crystal & space group & method & remark & total magnetic moment per atom [μB/atom] \\
\hline
triclinic Hf$_2$MoO$_6$ & P-1, no. 2 & r2SCAN+U & the magnetic order is undecided & 0.2 \\
rhombohedral Al$_3$SbO$_6$ & R-3, no. 148 & r2SCAN+rVV10 & - & 0.0 \\
monoclinic LiTlCd$_3$Zn$_7$Co$_2$S$_{13}$ & Cm, no. 8 & DFT (r2SCAN) & - & 0.0 \\
Fe2ZrS7 & Cm & r2SCAN+rVV10 & - & 0.0 \\
orthorhombic TaFeAs$_2$ & Pnma, no. 62 & r2SCAN+rVV10 & - & 0.7 \\
monoclinic InAlTe$_3$ & Cc, no. 9 & r2SCAN+rVV10 & - & 0.0 \\
triclinic NiInC & P-1, no. 2 & DFT (r2SCAN) & - & 0.0 \\
SnIr2O7 & C2/c & HSE06+D3 & the magnetic order is undecided & 0.0 \\
Pb2F3 & P63/mmc & r2SCAN+rVV10 & - & 0.0 \\
tetragonal Ba$_3$Bi$_2$O$_7$ & I4/mmm, no. 139 & DFT (r2SCAN) & - & 0.0 \\
hexagonal Fe$_2$AlSn & P6mm, no. 183 & DFT (r2SCAN) & - & 0.0 \\
cubic Fe$_{11}$Co$_2$Pd$_3$ & Pm-3m, no. 221 & DFT (r2SCAN) & - & 2.3 \\
tetragonal SrCuIn$_5$ & I4mm, no. 107 & DFT (r2SCAN) & - & 0.0 \\
cubic Co$_3$MoN$_4$ & P-43m, no. 215 & DFT (PBEsol) & - & 0.0 \\
cubic Si$_5$P$_6$H$_{14}$ & I2$_1$3, no. 199 & DFT (r2SCAN) & - & 0.0 \\
orthorhombic TiMoSi$_2$ & Pnma, no. 62 & DFT (r2SCAN) & - & 0.0 \\